DFT results

## Fe7Ge (Im-3m)
r2SCAN+rVV10 results
magnetic moment: 2.25 μB per atom

## Rb3Ba7Ni5Ir5O30 (R3m)
r2SCAN results
remark: the magnetic order is undecided
magnetic moment: 0.16 μB per atom